Relaxed structures from a DFT study of these cases:
- bis(ethylcyclopentadienyl)ruthenium adsorbed on Si0.5Ge0.5(100)-(2×1), with one H on each dimer atom
- the reaction Si-H* + Ru(EtCp)2 → Si-Ru(EtCp)* + EtCpH (Ru(EtCp)2 = bis(ethylcyclopentadienyl)ruthenium) on Si0.5Ge0.5(100)-(2×1), with one H on each dimer atom
- the reaction Ge-H* + Ru(EtCp)2 → Ge-Ru(EtCp)* + EtCpH (Ru(EtCp)2 = bis(ethylcyclopentadienyl)ruthenium) on Si0.5Ge0.5(100)-(2×1), with one H on each dimer atom

They can include metastable forms and reference structures, such as a clean host or a free molecule. Learned potentials proposed many of the starting structures, and made any amorphous part.

A slab (C7Ge28H32RuSi28), relaxed in r2SCAN+rVV10 with the first 32 atoms held:
96
Lattice="11.0667 0 0 0 11.0667 0 0 0 32.5" pbc="T T F"
H 3.598 0.842 6.015
H 9.121 0.841 6.006
H 4.704 1.916 6.021
H 10.257 1.954 6.036
H 0.807 3.582 6.037
H 6.372 3.599 6.017
H 1.93 4.685 6.029
H 7.483 4.721 6.046
H 9.133 6.326 6.044
H 3.584 6.371 6
H 4.724 7.488 6.036
H 10.237 7.505 6.044
H 0.831 9.102 6.049
H 6.342 9.119 6.042
H 1.928 10.234 6.017
H 7.467 10.225 6.018
Ge 2.767 0 6.959
Ge 8.3 0 6.959
Si 0 2.767 6.959
Ge 5.533 2.767 6.959
Ge 2.767 5.533 6.959
Si 8.3 5.533 6.959
Si 0 8.3 6.959
Si 5.533 8.3 6.959
Si 1.383 1.383 8.343
Ge 6.917 1.383 8.343
Si 4.15 4.15 8.343
Ge 9.683 4.15 8.343
Si 1.383 6.917 8.343
Si 6.917 6.917 8.343
Ge 4.15 9.683 8.343
Ge 9.683 9.683 8.343
Ge 11.063 0.05 9.746
Si 2.706 2.814 9.669
Si 0.043 5.515 9.705
Ge 5.562 5.525 9.743
Ge 2.754 8.278 9.738
Si 8.26 8.284 9.697
Si 5.546 11.046 9.708
Ge 8.331 2.753 9.785
Ge 4.103 1.389 10.958
Ge 9.661 6.878 11.022
Si 1.4 9.719 11.037
Si 1.335 4.119 11.139
Si 7 4.19 11.119
Si 9.718 1.408 11.202
Ge 4.156 6.91 11.213
Ge 6.899 9.655 11.156
Ge 5.513 2.798 12.309
Ge 11.033 8.367 12.332
Si 2.768 11.063 12.349
Si 8.393 5.505 12.513
Ge 8.326 0.017 12.579
Si 0.009 2.752 12.597
Ge 2.69 5.499 12.595
Si 5.534 8.29 12.629
Si 1.46 1.299 13.819
Ge 6.767 1.415 13.84
Si 4.064 9.749 13.816
Ge 4.208 4.097 13.898
Si 6.996 6.849 13.86
Ge 1.234 7.002 13.887
Si 9.77 9.678 13.87
Ge 9.699 4.108 14.124
Si 4.988 0.43 15.056
Ge 3.292 2.18 15.092
Ge 7.634 3.261 15.127
Si 6.024 5.086 15.091
Ge 8.729 7.939 15.123
Ge 2.241 8.868 15.096
Si 0.511 10.604 15.056
Si 10.504 6.302 15.31
Ru 11.033 4.417 16.374
H 5.368 0.059 16.453
H 2.981 2.529 16.548
H 5.669 5.459 16.494
H 8.281 8.368 16.531
H 2.64 8.533 16.543
H 0.153 10.982 16.457
H 7.754 2.811 16.589
H 2.813 5.727 16.999
H 9.671 1.894 17.179
H 1.241 1.908 17.55
C 10.249 2.714 17.574
C 0.571 2.721 17.774
C 9.73 4 17.983
H 8.691 4.289 18.006
C 2.777 5.777 18.091
C 0.962 4.014 18.282
H 3.051 3.658 18.376
H 2.077 6.572 18.355
C 10.832 4.778 18.467
H 3.766 6.059 18.454
C 2.344 4.435 18.675
H 10.773 5.772 18.883
H 2.387 4.484 19.77

A slab (C7Ge28H32RuSi28), relaxed in r2SCAN+rVV10 with the first 32 atoms held:
96
Lattice="11.0667 0 0 0 11.0667 0 0 0 32.5" pbc="T T F"
H 3.598 0.842 6.015
H 9.121 0.841 6.006
H 4.704 1.916 6.021
H 10.257 1.954 6.036
H 0.807 3.582 6.037
H 6.372 3.599 6.017
H 1.93 4.685 6.029
H 7.483 4.721 6.046
H 9.133 6.326 6.044
H 3.584 6.371 6
H 4.724 7.488 6.036
H 10.237 7.505 6.044
H 0.831 9.102 6.049
H 6.342 9.119 6.042
H 1.928 10.234 6.017
H 7.467 10.225 6.018
Ge 2.767 0 6.959
Ge 8.3 0 6.959
Si 0 2.767 6.959
Ge 5.533 2.767 6.959
Ge 2.767 5.533 6.959
Si 8.3 5.533 6.959
Si 0 8.3 6.959
Si 5.533 8.3 6.959
Si 1.383 1.383 8.343
Ge 6.917 1.383 8.343
Si 4.15 4.15 8.343
Ge 9.683 4.15 8.343
Si 1.383 6.917 8.343
Si 6.917 6.917 8.343
Ge 4.15 9.683 8.343
Ge 9.683 9.683 8.343
Si 2.728 2.807 9.667
Si 0.047 5.537 9.711
Ge 5.53 5.539 9.714
Si 8.265 8.299 9.694
Si 5.573 11.037 9.71
Ge 0.005 0.026 9.757
Ge 8.336 2.73 9.77
Ge 2.716 8.292 9.771
Ge 4.131 1.372 10.952
Si 6.93 4.147 11.027
Ge 9.674 6.929 11.029
Si 1.378 4.147 11.114
Si 1.314 9.671 11.138
Si 9.716 1.378 11.193
Ge 4.172 6.938 11.212
Ge 6.944 9.677 11.182
Ge 5.526 2.78 12.339
Si 8.302 5.493 12.317
Si 2.799 11.028 12.307
Si 0.058 2.733 12.5
Ge 2.729 5.524 12.6
Si 5.573 8.306 12.632
Ge 10.886 8.394 12.568
Ge 8.388 11.063 12.666
Si 1.532 1.322 13.714
Ge 9.644 4.138 13.784
Si 7.016 6.786 13.785
Si 4.1 9.76 13.821
Ge 6.824 1.435 13.891
Ge 4.235 4.107 13.914
Ge 1.276 6.996 13.935
Si 9.684 9.787 14.287
Si 0.639 10.705 15.039
Si 4.979 0.485 15.054
Ge 3.265 2.216 15.084
Ge 7.774 3.3 15.128
Si 6.084 5.067 15.081
Si 10.629 5.831 15.112
Ge 2.281 8.889 15.117
Ge 8.808 7.389 15.292
H 0.572 0.21 16.414
Ru 8.426 9.358 16.379
H 5.285 0.118 16.459
H 2.8 2.517 16.519
H 10.979 5.379 16.493
H 5.754 5.497 16.474
H 8.187 2.986 16.58
H 2.67 8.576 16.573
H 5.391 8.464 17.144
H 9.427 0.999 17.154
C 9.056 0.075 17.568
H 10.898 9.853 17.734
H 6.885 0.463 17.773
C 9.832 9.96 17.844
C 7.717 10.857 17.91
H 4.791 9.856 18.047
C 5.184 8.844 18.148
C 8.954 8.981 18.413
C 7.631 9.517 18.437
H 4.401 8.227 18.591
H 9.239 8.002 18.768
C 6.443 8.808 19.005
H 6.732 7.769 19.183
H 6.223 9.239 19.99

A slab (C7Ge28H32RuSi28), relaxed in r2SCAN+rVV10 with the first 32 atoms held:
96
Lattice="11.0667 0 0 0 11.0667 0 0 0 32.5" pbc="T T F"
H 3.598 0.842 6.015
H 9.121 0.841 6.006
H 4.704 1.916 6.021
H 10.257 1.954 6.036
H 0.807 3.582 6.037
H 6.372 3.599 6.017
H 1.93 4.685 6.029
H 7.483 4.721 6.046
H 9.133 6.326 6.044
H 3.584 6.371 6
H 4.724 7.488 6.036
H 10.237 7.505 6.044
H 0.831 9.102 6.049
H 6.342 9.119 6.042
H 1.928 10.234 6.017
H 7.467 10.225 6.018
Ge 2.767 0 6.959
Ge 8.3 0 6.959
Si 0 2.767 6.959
Ge 5.533 2.767 6.959
Ge 2.767 5.533 6.959
Si 8.3 5.533 6.959
Si 0 8.3 6.959
Si 5.533 8.3 6.959
Si 1.383 1.383 8.343
Ge 6.917 1.383 8.343
Si 4.15 4.15 8.343
Ge 9.683 4.15 8.343
Si 1.383 6.917 8.343
Si 6.917 6.917 8.343
Ge 4.15 9.683 8.343
Ge 9.683 9.683 8.343
Si 2.728 2.806 9.666
Si 0.048 5.533 9.712
Ge 5.531 5.535 9.716
Si 8.267 8.299 9.691
Si 5.572 11.037 9.71
Ge 0.001 0.03 9.758
Ge 8.333 2.735 9.772
Ge 2.717 8.291 9.769
Ge 4.13 1.373 10.954
Si 6.928 4.146 11.038
Ge 9.672 6.925 11.025
Si 1.377 4.141 11.117
Si 1.315 9.672 11.129
Si 9.717 1.389 11.195
Ge 4.169 6.932 11.212
Ge 6.947 9.677 11.178
Si 8.297 5.503 12.323
Si 2.789 11.032 12.303
Ge 5.531 2.767 12.351
Si 0.056 2.737 12.517
Ge 2.728 5.513 12.601
Si 5.576 8.302 12.621
Ge 10.898 8.386 12.553
Ge 8.388 0.003 12.658
Si 1.529 1.315 13.733
Ge 9.642 4.158 13.793
Si 7.016 6.799 13.796
Si 4.099 9.753 13.791
Ge 6.828 1.423 13.916
Ge 4.235 4.098 13.917
Ge 1.273 6.984 13.934
Si 9.707 9.789 14.249
Si 0.663 10.669 15.046
Si 4.969 0.454 15.056
Ge 3.271 2.206 15.094
Ge 7.774 3.31 15.13
Si 6.079 5.07 15.08
Si 10.603 5.867 15.128
Ge 2.306 8.865 15.101
Ge 8.792 7.452 15.308
Ru 8.346 9.48 16.284
H 0.604 0.115 16.445
H 5.227 0.025 16.456
H 2.812 2.506 16.531
H 10.958 5.412 16.506
H 5.744 5.482 16.475
H 8.2 3.021 16.583
H 2.719 8.564 16.553
H 9.665 1 16.928
H 5.48 8.236 17.057
C 9.121 0.185 17.378
H 7.033 0.924 17.359
C 7.735 0.146 17.615
H 10.724 9.732 17.838
C 9.68 10.002 17.834
C 5.574 8.188 18.144
C 7.393 9.957 18.23
H 6.287 7.394 18.375
C 8.61 9.227 18.395
H 5.312 10.307 18.447
H 4.604 7.907 18.559
C 6.037 9.531 18.702
H 8.709 8.255 18.854
H 6.061 9.481 19.797

A slab (C7Ge28H32RuSi28), relaxed in r2SCAN+rVV10 with the first 32 atoms held:
96
Lattice="11.0667 0 0 0 11.0667 0 0 0 32.5" pbc="T T F"
H 3.598 0.842 6.015
H 9.121 0.841 6.006
H 4.704 1.916 6.021
H 10.257 1.954 6.036
H 0.807 3.582 6.037
H 6.372 3.599 6.017
H 1.93 4.685 6.029
H 7.483 4.721 6.046
H 9.133 6.326 6.044
H 3.584 6.371 6
H 4.724 7.488 6.036
H 10.237 7.505 6.044
H 0.831 9.102 6.049
H 6.342 9.119 6.042
H 1.928 10.234 6.017
H 7.467 10.225 6.018
Ge 2.767 0 6.959
Ge 8.3 0 6.959
Si 0 2.767 6.959
Ge 5.533 2.767 6.959
Ge 2.767 5.533 6.959
Si 8.3 5.533 6.959
Si 0 8.3 6.959
Si 5.533 8.3 6.959
Si 1.383 1.383 8.343
Ge 6.917 1.383 8.343
Si 4.15 4.15 8.343
Ge 9.683 4.15 8.343
Si 1.383 6.917 8.343
Si 6.917 6.917 8.343
Ge 4.15 9.683 8.343
Ge 9.683 9.683 8.343
Si 2.717 2.824 9.669
Si 0.046 5.52 9.704
Ge 5.531 5.533 9.707
Ge 2.742 8.28 9.74
Si 8.275 8.302 9.697
Si 5.55 11.05 9.708
Ge 0.007 0.016 9.783
Ge 8.333 2.739 9.783
Ge 4.11 1.396 10.958
Si 6.919 4.159 11.043
Ge 9.684 6.904 11.019
Si 1.373 4.158 11.138
Si 1.371 9.635 11.116
Si 9.724 1.404 11.221
Ge 4.157 6.919 11.191
Ge 6.916 9.674 11.157
Si 2.749 0.008 12.309
Si 8.243 5.559 12.331
Ge 5.527 2.774 12.354
Ge 0.029 8.203 12.522
Si 0.031 2.797 12.561
Ge 2.734 5.529 12.627
Si 5.515 8.319 12.591
Ge 8.358 11.059 12.625
Si 1.439 1.304 13.778
Ge 9.618 4.279 13.813
Si 6.927 6.848 13.806
Si 4.106 9.835 13.759
Ge 6.852 1.455 13.909
Ge 4.21 4.078 13.936
Si 9.773 9.603 13.928
Ge 1.429 6.923 14.21
Si 5.02 0.469 15.063
Ge 3.256 2.155 15.094
Ge 7.78 3.346 15.133
Si 6.049 5.075 15.093
Ge 8.654 7.847 15.123
Ge 2.325 9.016 15.096
Si 0.499 10.633 15.054
Si 10.277 6.053 15.301
Ru 1.103 5.539 16.353
H 5.334 0.029 16.456
H 2.816 2.406 16.54
H 5.735 5.497 16.492
H 8.176 8.237 16.532
H 2.817 8.925 16.549
H 0.188 11.061 16.452
H 8.176 3.006 16.579
H 10.846 2.717 17.118
H 3.667 6.882 17.061
H 3.62 4.251 17.492
C 2.85 6.327 17.492
C 2.827 4.943 17.728
C 1.58 6.872 17.914
H 1.305 7.915 17.917
C 10.831 2.779 18.209
C 1.547 4.582 18.286
H 1.889 2.495 18.442
C 0.801 5.792 18.45
H 10.049 3.489 18.483
H 10.556 1.8 18.605
C 1.126 3.218 18.74
H 10.886 5.878 18.889
H 1.11 3.214 19.836

A slab (C14Ge28H42RuSi28), relaxed in r2SCAN+rVV10 with the first 32 atoms held:
113
Lattice="11.0667 0 0 0 11.0667 0 0 0 32.5" pbc="T T F"
H 3.598 0.842 6.015
H 9.121 0.841 6.006
H 4.704 1.916 6.021
H 10.257 1.954 6.036
H 0.807 3.582 6.037
H 6.372 3.599 6.017
H 1.93 4.685 6.029
H 7.483 4.721 6.046
H 9.133 6.326 6.044
H 3.584 6.371 6
H 4.724 7.488 6.036
H 10.237 7.505 6.044
H 0.831 9.102 6.049
H 6.342 9.119 6.042
H 1.928 10.234 6.017
H 7.467 10.225 6.018
Ge 2.767 0 6.959
Ge 8.3 0 6.959
Si 0 2.767 6.959
Ge 5.533 2.767 6.959
Ge 2.767 5.533 6.959
Si 8.3 5.533 6.959
Si 0 8.3 6.959
Si 5.533 8.3 6.959
Si 1.383 1.383 8.343
Ge 6.917 1.383 8.343
Si 4.15 4.15 8.343
Ge 9.683 4.15 8.343
Si 1.383 6.917 8.343
Si 6.917 6.917 8.343
Ge 4.15 9.683 8.343
Ge 9.683 9.683 8.343
Si 2.718 2.815 9.674
Si 0.05 5.513 9.703
Ge 5.536 5.529 9.728
Ge 2.753 8.274 9.742
Si 8.259 8.3 9.684
Si 5.548 11.045 9.708
Ge 0 0.047 9.764
Ge 8.336 2.743 9.788
Ge 4.112 1.384 10.967
Ge 9.666 6.9 10.984
Si 1.364 4.137 11.144
Si 6.949 4.168 11.072
Si 1.393 9.693 11.058
Si 9.732 1.419 11.233
Ge 4.146 6.901 11.226
Ge 6.901 9.66 11.155
Ge 5.531 2.768 12.344
Si 2.764 11.062 12.341
Si 8.303 5.549 12.378
Ge 11.051 8.312 12.369
Si 0.036 2.801 12.61
Si 5.529 8.289 12.618
Ge 8.348 11.06 12.593
Ge 2.694 5.503 12.653
Si 1.468 1.301 13.818
Si 6.983 6.841 13.832
Si 4.077 9.757 13.797
Ge 6.847 1.423 13.883
Ge 4.215 4.047 13.94
Ge 9.676 4.317 13.927
Si 9.767 9.621 13.879
Ge 1.203 6.97 13.997
Si 0.488 10.614 15.037
Si 5.048 0.4 15.055
Ge 3.323 2.096 15.134
Ge 7.788 3.302 15.113
Si 6.074 5.04 15.061
Ge 8.765 7.828 15.111
Ge 2.239 8.91 15.086
Si 10.495 6.096 15.427
H 1.726 4.587 15.776
H 10.611 3.053 16.224
H 8.202 8.35 16.449
H 0.144 11.01 16.44
H 5.401 11.053 16.448
H 5.738 5.407 16.461
H 3.364 6.324 16.523
H 2.985 2.31 16.613
H 8.13 2.934 16.573
H 2.638 8.719 16.556
C 1.371 4.232 16.734
H 0.834 6.673 16.884
C 0.229 3.407 16.982
H 7.514 6.336 17.541
C 3.521 6.377 17.603
Ru 0.025 5.577 17.688
H 4.517 6.79 17.766
H 4.155 4.341 17.891
C 2.059 4.33 17.98
H 2.786 7.074 18.004
H 7.625 4.684 18.118
H 9.618 8.034 18.082
C 0.452 2.722 18.249
C 3.361 5.014 18.248
C 7.759 5.728 18.412
C 9.925 7.17 18.649
H 10.865 1.964 18.657
C 1.548 3.266 18.84
C 9.175 5.963 18.805
H 3.499 5.09 19.332
H 5.784 5.841 19.307
C 0.091 7.019 19.35
H 0.871 7.76 19.425
C 6.817 6.067 19.57
C 9.932 5.112 19.686
H 1.934 3.049 19.827
H 6.882 7.126 19.828
H 9.635 4.12 19.992
C 0.058 5.757 20.028
H 7.073 5.489 20.46
H 0.851 5.352 20.638
